Simulation summary

MACE-MPA-0+D3(BJ) (machine-learned potential) gives BiLi2NbO6 [R3, rhombohedral] (R3 order with 54% unlike pairs) a heat of formation of -2.0 eV per atom.

PET-OMat-S (machine-learned potential) predicts that Ti2CuAl2 [R3m] has a heat of formation of -0.1 eV per atom.

PBEsol predicts that NbS8Ta2W [P2/m, monoclinic] (remark: doubtful: it includes the strain energy of another functional's geometry) has a heat of formation of -0.8 eV per atom.

PET-OMAD-S (machine-learned potential) predicts that InPPd2 [Pmn2_1, orthorhombic] has a heat of formation of -0.5 eV per atom.

PBEsol gives lanthanum lutetium oxide [R-3c, rhombohedral] (remark: doubtful: it includes the strain energy of another functional's geometry) a heat of formation of -3.5 eV per atom.

MACE-MPA-0 (machine-learned potential) gives C2TaTi [P2/m, monoclinic] a heat of formation of -0.8 eV per atom.

PET-OMat-S (machine-learned potential) predicts that ordered Sn0.1Si0.4Ge0.5 [I-4, tetragonal] has a heat of formation of 0.0 eV per atom.

revPBE gives AgS2Zr [R3m, rhombohedral] a heat of formation of -0.9 eV per atom.

PBEsol predicts that Co2CuTi [P3m1, trigonal] has a heat of formation of 0.1 eV per atom.

LDA predicts that ordered Ti0.5Hf0.5GeSi [C2, monoclinic] (remark: doubtful: it includes the strain energy of another functional's geometry) has a heat of formation of -0.5 eV per atom.

r2SCAN+rVV10 gives ordered PdGe0.25Si0.75 [Pm, monoclinic] (remark: doubtful: it includes the strain energy of another functional's geometry) a heat of formation of -0.5 eV per atom.

r2SCAN gives Ge2In2STe4 [Cm, monoclinic] a heat of formation of -0.2 eV per atom.

PBE predicts that WVS4 [P-6m2] (remark: doubtful: it includes the strain energy of another functional's geometry) has a heat of formation of -0.9 eV per atom.

MACE-MPA-0 (machine-learned potential) gives TaGe2 [Pnma] a heat of formation of -0.2 eV per atom.

MACE-MPA-0+D3(BJ) (machine-learned potential) gives CuPt-ordered In0.5Ga0.5Sb a heat of formation of -0.1 eV per atom.

LDA predicts that W2SSe2Te [P3m1] has a heat of formation of -0.6 eV per atom.